With r²SCAN + T-matrix, we obtain for As on the O site (As_O) in corundum (aluminum oxide) (charge -1) (remark: not checked against measurements; the defect's scattering is probably a little low; a weak resonance can come from the cell's size) a resonant phonon-scattering frequency of 3.4 THz.